First-principles data

## a-InGaZnO4 obtained at a quenching rate of 3 K ps⁻¹, O atom (neighbours Ga at 1.93 Å (which has 4 O), In at 2.11 Å (5 O), In at 2.20 Å (5 O)), defect-free, quenched sample 6, 1 eV broadening, energy scale calibrated to ZnO's measured peak
LAK with a full core hole on r²SCAN geometries results
remark: such values missed their lab check; a learned potential made the glass
energy position of peak 5 of 5 in the O K-edge X-ray absorption near-edge structure: 546.4 eV

## Hf0.5Zr0.5O2 (Pca2₁), (101) film at +1% biaxial strain, one quasi-random Hf16Zr16O64 cell, uniform polarization reversal through the tetragonal structure
PBEsol results
remark: not checked against measurements
barrier height for polarization switching: 53.3 meV per formula unit
Ps = ΔP/2 along the c axis: 52.0 μC/cm²